First-principles data

According to r2SCAN, Pd5InBi2 (No. 139) has an unsigned quadrupole coupling constant (QCC) of Bi of 115 MHz and a highest-frequency Bi NQR line of 19.2 MHz. At the r2SCAN level, YNiRuGa2 (No. 119) shows an optical absorption per unit volume of a small spherical particle in water between 400 and 700 nm of 21 μm²/μm³ and an optical absorption per unit volume of a small spherical particle in water between 700 and 1350 nm of 5.7 μm²/μm³. At the r2SCAN level, Hf2Zr4Ga3C3 (No. 15) shows a density of states at the Fermi energy of 0.30 per eV per atom. At the r2SCAN level, the 121Sb Mössbauer spectrum of IrPd2Sb6 (P-31m) shows a Sb Mössbauer isomer shift with respect to InSb of -0.74 mm/s, a Sb quadrupole interaction eQV_zz of -6.14 mm/s, an EFG tensor eigenvalue Vzz for Sb of 14.0 ×10²¹ V/m² and a ηQ(Sb) of 0.49.